First-principles data

SnGeSi2O8 (space group Immm), +4.5% shear strain between [001] and [100]
functional: GGA-PBEsol
electron band mass: 0.30 mₑ

CoPdPt (space group P3m1)
functional: EAM (force field)
c44: 61.69 GPa
Poisson's ratio (Hill): 0.366
polycrystalline longitudinal sound velocity: 4.768 km/s
aggregate shear-wave velocity VS: 2.190 km/s
θD^el: 307.5 K